{"compound": "In-Zn-O in the amorphous phase (In:Zn at. ratio 2:1)", "system": "O atom (bonded to 2 In and 2 Zn; 3.47 Å from the defect) at interstitial H (charge -1; as a hydroxyl; nearest metals Zn at 2.6 Å, In at 2.7 Å, In at 2.8 Å, Zn at 2.9 Å and In at 3.1 Å)", "method": "HSE06 on r2SCAN geometries", "remark": "such values missed their lab check; a learned potential made the glass; it may ionize in a larger cell; metals trap two of the electrons, and in HSE06 such forms are almost never as stable as charge +1", "C_Q(¹⁷O) [MHz]": 3.28}
{"compound": "low-density amorphous structure of InGaZnO₄ at 5.53 grams per cubic centimetre", "system": "O atom (bonded to 2 In and 1 Zn; to 2 In, 1 Ga and 1 Zn without the defect; 1.74 Å from the defect) at interstitial H (charge -1; as a hydroxyl; nearest metals In at 2.5 Å, Ga at 2.6 Å, In at 2.8 Å, In at 2.8 Å and Zn at 2.9 Å)", "method": "LAK on r2SCAN geometries", "remark": "such values missed their lab check; a learned potential made the glass; it may ionize in a larger cell; metals trap two of the electrons, and in HSE06 such forms are almost never as stable as charge +1", "C_Q(¹⁷O) [MHz]": 3.10}
{"compound": "amorphous In-Ga oxide (In:Ga = 3:1)", "system": "O atom (bonded to 2 In and 2 Ga; 2.67 Å from the defect) at interstitial H (charge -1; as H on metal; nearest metals In at 1.7 Å, Ga at 2.3 Å, In at 3.0 Å, Ga at 3.2 Å and Ga at 3.2 Å)", "method": "LAK on r2SCAN geometries", "remark": "such values missed their lab check; a learned potential made the glass; the structure isn't a minimum in HSE06; usually not the lowest form at this charge; includes a lasting rearrangement of the glass", "C_Q(¹⁷O) [MHz]": -2.65}
{"compound": "amorphous InGaZnO_x (In/Ga/Zn molar ratio 2/1/2)", "system": "O atom (bonded to 1 Ga and 2 Zn; 2.16 Å from the defect) at interstitial H (charge -1; as a hydroxyl; nearest metals Ga at 2.5 Å, Ga at 2.6 Å, Zn at 2.7 Å, Zn at 2.7 Å and Zn at 3.0 Å)", "method": "r2SCAN", "remark": "such values missed their lab check; a learned potential made the glass; it may ionize in a larger cell; metals trap two of the electrons, and in HSE06 such forms are almost never as stable as charge +1; includes a lasting rearrangement of the glass", "C_Q(¹⁷O) [MHz]": 5.12, "electric field gradient asymmetry parameter": 0.67}
{"compound": "amorphous In-Ga-Zn oxide (In:Ga:Zn = 10:1:1)", "system": "O atom (bonded to 4 In at 2.09 to 2.27 Å), defect-free, quenched sample 4", "method": "HSE06 on r2SCAN geometries", "remark": "such values missed their lab check; a learned potential made the glass", "C_Q(¹⁷O) [MHz]": -1.80}
{"compound": "amorphous form of In₂O₃", "system": "O atom (bonded to 3 In; to 4 In without the defect; 2.83 Å from the defect) at an O vacancy (charge +2; the missing O was bonded to 4 In; nearest metals In at 2.2 Å, In at 2.3 Å, In at 2.3 Å, In at 2.7 Å and In at 3.6 Å)", "method": "LAK on r2SCAN geometries", "remark": "such values missed their lab check; a learned potential made the glass; includes a lasting rearrangement of the glass", "C_Q(¹⁷O) [MHz]": 5.13}
{"compound": "amorphous InGaZnO_x (In/Ga/Zn molar ratio 4/2/3)", "system": "O atom (bonded to 1 Ga and 2 Zn at 1.82 to 1.96 Å), defect-free, melt-quenched sample 4", "method": "r2SCAN with semicore states", "remark": "such values missed their lab check; a learned potential made the glass", "C_Q(¹⁷O) [MHz]": 5.79}
{"compound": "In-Ga-O in the amorphous phase (In:Ga at. ratio 1:1)", "system": "O atom (bonded to 1 In and 2 Ga at 1.87 to 2.24 Å), defect-free, melt-quenched sample 3", "method": "HSE06 on r2SCAN geometries", "remark": "such values missed their lab check; a learned potential made the glass", "C_Q(¹⁷O) [MHz]": 5.82}